Simulation summary

formula, symmetry, theory, result, experiment
KEuCr2O8, No. 12, r²SCAN, ∂Eg/∂p 14.5 meV/GPa; calculated slope of Eg versus the natural logarithm of volume -0.22 eV; calculated slope of the minimum direct gap vs. ln(V/V0) -0.51 eV; slope of ln(magnetic moment) vs. ln(volume) -0.01; bulk modulus of elasticity 15.3 GPa, -
SrCaGaGeN, P21/m, r²SCAN, ∂Eg/∂p -11.3 meV/GPa; calculated slope of Eg versus the natural logarithm of volume 0.62 eV; calculated slope of the minimum direct gap vs. ln(V/V0) 0.65 eV; bulk modulus of elasticity 54.6 GPa, -
K3LiZn2H8, P-3m1, r²SCAN, ∂Eg/∂p -2.4 meV/GPa; calculated slope of Eg versus the natural logarithm of volume 0.05 eV; calculated slope of the minimum direct gap vs. ln(V/V0) -2.80 eV; bulk modulus of elasticity 22.3 GPa, -
Mg3BiSb, No. 156, r2SCAN+rVV10, ∂Eg/∂p 21.0 meV/GPa; calculated slope of Eg versus the natural logarithm of volume -0.94 eV; calculated slope of the minimum direct gap vs. ln(V/V0) -4.17 eV; bulk modulus of elasticity 44.8 GPa, -
Ba2CoMnAl2F14, C2/c, r2SCAN+U, ∂Eg/∂p -15.5 meV/GPa; calculated slope of Eg versus the natural logarithm of volume 1.18 eV; calculated slope of the minimum direct gap vs. ln(V/V0) 1.16 eV; slope of ln(magnetic moment) vs. ln(volume) 0.01; bulk modulus of elasticity 76.3 GPa, -
La2Bi4O9, No. 165, r²SCAN, ∂Eg/∂p 1.4 meV/GPa; calculated slope of Eg versus the natural logarithm of volume -0.09 eV; bulk modulus of elasticity 64.6 GPa, -
C34H26Co2N8O10, No. 2, r2SCAN+rVV10, ∂Eg/∂p -136 meV/GPa; calculated slope of Eg versus the natural logarithm of volume 1.68 eV; calculated slope of the minimum direct gap vs. ln(V/V0) 1.68 eV; slope of ln(magnetic moment) vs. ln(volume) 0.00; bulk modulus of elasticity 12.3 GPa, -
Ba6Sc2W3O18, No. 166, r²SCAN, ∂Eg/∂p -2.0 meV/GPa; calculated slope of Eg versus the natural logarithm of volume 0.24 eV; calculated slope of the minimum direct gap vs. ln(V/V0) 0.34 eV; bulk modulus of elasticity 125 GPa, -
Ba2GaSiP, P21/m, r2SCAN+rVV10, ∂Eg/∂p -19.9 meV/GPa; calculated slope of Eg versus the natural logarithm of volume 0.65 eV; calculated slope of the minimum direct gap vs. ln(V/V0) 1.81 eV; bulk modulus of elasticity 32.5 GPa, -
Mg2NbNi3Sb3, Cc, r²SCAN, ∂Eg/∂p 0.4 meV/GPa; calculated slope of Eg versus the natural logarithm of volume -0.04 eV; calculated slope of the minimum direct gap vs. ln(V/V0) -0.04 eV; bulk modulus of elasticity 111 GPa, -
cubic KClO4, -, r²SCAN, ∂Eg/∂p 86.4 meV/GPa; calculated slope of Eg versus the natural logarithm of volume -1.57 eV; calculated slope of the minimum direct gap vs. ln(V/V0) -1.59 eV; bulk modulus of elasticity 18.2 GPa, KClO4 (Pnma): bulk modulus 19.3 GPa
Na3WN3, No. 9, r²SCAN, ∂Eg/∂p 39.1 meV/GPa; calculated slope of Eg versus the natural logarithm of volume -2.25 eV; calculated slope of the minimum direct gap vs. ln(V/V0) -2.25 eV; bulk modulus of elasticity 57.7 GPa, -